ZrSi2 (Cmcm, orthorhombic), Au impurity, element-rich limits at μi = μi(pure element) or where a vacancy formation energy reaches zero, other compounds neglected
functional: PBEsol on r2SCAN geometries
remark: not checked against measurements
activation energy for interstitial diffusion at equilibrium under Zr-rich conditions, referenced to the most stable site: 4.66 eV
activation energy for interstitial diffusion at equilibrium under Si-rich conditions, referenced to the most stable site: 3.52 eV